HISS gives Ga4AlSb5(100) surface [I-4m2] (8.7 Å thick layer) a calculated E_gap of 1.38 eV. As measured, Al0.2Ga0.8Sb (alloy, F-43m) has a band gap of 0.94 eV (300 K, cast ingot, p-type 8.6e17 to 2.8e18 cm-3, optical).